Simulation summary

* Ir(111) with a quarter monolayer of Cl: r2SCAN+rVV10 (remark: the slab's magnetism may be an artefact; the added element's arrangement is assumed) work function 5.05 eV